Simulation summary

Crystal & Case & Method & Remark & Result \\
\hline
Re diffusion in bulk hcp Ru & - & DFT-r2SCAN & this method missed its lab check & activation energy for diffusion (including any defect formation energy) 5.30 eV \\
diffusion of O along the Σ9 (114)[1$\bar{1}$0] symmetric tilt grain boundary of fcc Ir & - & RPBE & the same calculation in r2SCAN missed its lab check & activation energy for diffusion along [1$\bar{1}$0] (including any defect formation energy) 0.67 eV; activation energy for diffusion along [22$\bar{1}$] (including any defect formation energy) 2.72 eV; minimum activation energy over directions, referenced to bulk diffusion -1.96 eV; Q$_{gb}$,min − Q$_{bulk}$ + E$_{seg}$ -3.33 eV \\
Ge self-diffusion along the Σ9 (221)[1-10] symmetric tilt grain boundary in diamond-cubic Ge & charge 0 & DD-PBE0 & not checked against measurements & activation energy for diffusion along [1$\bar{1}$0] (including any defect formation energy) 2.76 eV \\
W self-diffusion along the Σ3 (112)[1-10] symmetric tilt grain boundary in bcc W & - & RPBE & the same calculation in r2SCAN missed its lab check & activation energy for diffusion along [1$\bar{1}$0] (including any defect formation energy) 4.39 eV; activation energy for diffusion along [11$\bar{1}$] (including any defect formation energy) 4.17 eV; minimum activation energy over directions, referenced to bulk diffusion -0.70 eV \\
Mg diffusion along the coincidence interface of Cu(111) with N-terminated TiN(111) & matched at 4:3 surface cells, rotated by 30°, TiN strained by -2.4% and -2.4% & RPBE & the same calculation in r2SCAN missed its lab check; an idealized interface & activation energy for diffusion along [$\bar{1}$01] (including any defect formation energy) 0.82 eV; activation energy for diffusion along [1$\bar{2}$1] (including any defect formation energy) 0.82 eV; minimum activation energy over directions, referenced to bulk diffusion -0.72 eV; Q$_{gb}$,min − Q$_{bulk}$ + E$_{seg}$ -1.98 eV \\
migration of zinc in the plane of the coincidence interface between Ir(111) and the Ti-terminated (111) face of TiN & matched at 16:13 surface cells, rotated by 13.9°, TiN strained by 0.8% and 0.8% & DFT-r2SCAN & this method missed its lab check; an idealized interface; metastable, as the host can rebuild around the defect & activation energy for diffusion along [$\bar{1}$01] (including any defect formation energy) 3.81 eV; activation energy for diffusion along [1$\bar{2}$1] (including any defect formation energy) 3.81 eV; minimum activation energy over directions, referenced to bulk diffusion -0.30 eV; Q$_{gb}$,min − Q$_{bulk}$ + E$_{seg}$ -0.50 eV \\
H diffusion along the Σ11 (113)[1-10] symmetric tilt grain boundary in bcc Mo & - & DFT-PBEsol & the same calculation in r2SCAN missed its lab check & activation energy for diffusion along [1$\bar{1}$0] (including any defect formation energy) 0.40 eV; activation energy for diffusion along [33$\bar{2}$] (including any defect formation energy) 1.26 eV; minimum activation energy over directions, referenced to bulk diffusion 0.24 eV; Q$_{gb}$,min − Q$_{bulk}$ + E$_{seg}$ -0.76 eV \\
Cl diffusion within the Σ5 symmetric tilt grain boundary with (210) boundary plane and [001] tilt axis in fcc Cu & - & RPBE & the same calculation in r2SCAN missed its lab check & activation energy for diffusion along [001] (including any defect formation energy) 0.87 eV; activation energy for diffusion along [1$\bar{2}$0] (including any defect formation energy) 1.16 eV \\
Cu diffusion along the Σ5 (210)[001] symmetric tilt grain boundary in fcc Rh & - & DFT-r2SCAN & this method missed its lab check & activation energy for diffusion along [001] (including any defect formation energy) 1.60 eV; activation energy for diffusion along [1$\bar{2}$0] (including any defect formation energy) 2.09 eV; minimum activation energy over directions, referenced to bulk diffusion -1.84 eV; Q$_{gb}$,min − Q$_{bulk}$ + E$_{seg}$ -2.04 eV \\
O diffusion along the coincidence interface of Rh(111) with N-terminated TiN(111) & matched at 16:13 surface cells, rotated by 13.9°, TiN strained by -0.4% and -0.4% & RPBE & the same calculation in r2SCAN missed its lab check; an idealized interface; metastable, as the host can rebuild around the defect & activation energy for diffusion along [$\bar{1}$01] (including any defect formation energy) 1.86 eV; activation energy for diffusion along [1$\bar{2}$1] (including any defect formation energy) 1.86 eV; minimum activation energy over directions, referenced to bulk diffusion 0.53 eV; Q$_{gb}$,min − Q$_{bulk}$ + E$_{seg}$ -0.78 eV \\
Si self-diffusion along the Σ7 (321)[-111] symmetric tilt grain boundary in diamond-cubic Si & charge 0 & DFT-r2SCAN & not checked against measurements & activation energy for diffusion along [$\bar{1}$11] (including any defect formation energy) 3.20 eV; activation energy for diffusion along [1$\bar{4}$5] (including any defect formation energy) 3.29 eV \\
In diffusion along the coincident-site Ru(0001)/TiN(111) heterointerface (Ti-terminated TiN) & matched at 16:13 surface cells, rotated by 13.9°, TiN strained by 0.3% and 0.3% & DFT-PBEsol & the same calculation in r2SCAN missed its lab check; an idealized interface & activation energy for diffusion along [2$\bar{1}$$\bar{1}$0] (including any defect formation energy) 4.02 eV; activation energy for diffusion along [01$\bar{1}$0] (including any defect formation energy) 4.02 eV; minimum activation energy over directions, referenced to bulk diffusion -1.03 eV; Q$_{gb}$,min − Q$_{bulk}$ + E$_{seg}$ -1.86 eV \\
Pd diffusion along the coincidence interface of Ir(111) with O-terminated α-quartz SiO2(0001) & matched at 13:4 surface cells, rotated by 13.9°, SiO2 strained by -0.4% and -0.4% & DFT-r2SCAN & this method missed its lab check; an idealized interface & activation energy for diffusion along [$\bar{1}$01] (including any defect formation energy) 2.07 eV; activation energy for diffusion along [1$\bar{2}$1] (including any defect formation energy) 2.07 eV; minimum activation energy over directions, referenced to bulk diffusion -2.09 eV; Q$_{gb}$,min − Q$_{bulk}$ + E$_{seg}$ -3.01 eV \\
S diffusion along the coincident-site Ir(111)/Al$_2$O$_3$(0001) heterointerface (Al-terminated α-Al$_2$O$_3$) & matched at 3:1 surface cells, rotated by 30°, Al2O3 strained by -1.1% and -1.1% & DFT-PBEsol & the same calculation in r2SCAN missed its lab check; an idealized interface; the cell's two interfaces act on each other across the thin layer & activation energy for diffusion along [$\bar{1}$01] (including any defect formation energy) 2.44 eV; activation energy for diffusion along [1$\bar{2}$1] (including any defect formation energy) 2.44 eV; minimum activation energy over directions, referenced to bulk diffusion -0.58 eV; Q$_{gb}$,min − Q$_{bulk}$ + E$_{seg}$ -2.07 eV \\
Mg diffusing along the Σ11 (113)[1$\bar{1}$0] STGB of fcc Al & - & RPBE & the same calculation in r2SCAN missed its lab check & activation energy for diffusion along [1$\bar{1}$0] (including any defect formation energy) 0.92 eV; activation energy for diffusion along [33$\bar{2}$] (including any defect formation energy) 1.27 eV; minimum activation energy over directions, referenced to bulk diffusion -0.27 eV; Q$_{gb}$,min − Q$_{bulk}$ + E$_{seg}$ -0.39 eV \\
Nb self-diffusion along the Σ5 (310)[001] symmetric tilt grain boundary in bcc Nb & - & RPBE & the same calculation in r2SCAN missed its lab check; may depend on the cell's width & activation energy for diffusion along [1$\bar{3}$0] (including any defect formation energy) 1.31 eV; minimum activation energy over directions, referenced to bulk diffusion -2.82 eV \\